Simulation summary

| Formula | Space group | Theory | Resistivity at 300 K [μΩ cm] |
|---|---|---|---|
| C$_{3}$MoW$_{2}$ | Cm | DFT (PBEsol) | 9.7 |